amorphous SiO2 film surface with an areal OH density of 4.1/nm², reaction [C11H19O2]* + HfCp(NMe2)3 → NMe2* + [C11H19O2]Hf(C5H5)(NMe2)2 (HfCp(NMe2)3 = (cyclopentadienyl)tris(dimethylamido)hafnium) at a full inhibitor layer of 2,2,6,6-tetramethyl-3,5-heptanedione (enol) (bound by Hthd + OH* → C11H19O2* + H2O; 1.4 per nm²), 1.45 nm² supercell, gas pressure 10 Pa / transition-state theory on optB88-vdW//r²SCAN+rVV10 (remark: not checked against measurements; from a constrained structure, not a true saddle; one patch of a glass that a learned potential made; the reference layer relaxed to a lower form; the slab has a lower form; with estimated vibrations) / common logarithm of the forward reaction rate coefficient (per second, from the adsorbed state) at 250 °C -32.0